| formula | symmetry | theory | remark | mixing energy relative to LiNbO3 and LiTaO3 in the R3c structure [meV per atom] |
|---|---|---|---|---|
| Li2TaNbO6 | R3 | LAK | doubtful: it includes the strain energy of another functional's geometry | 3.385 |